First-principles data

Q: What does r2SCAN give for pyrochlore dysprosium stannate?
A: The shear modulus G is 104 GPa, the Young's modulus (Y) is 264 GPa, the Poisson coefficient is 0.27, the mass per unit volume is 8.00 g/cm3, the B is 190 GPa and the A^U is 0.02.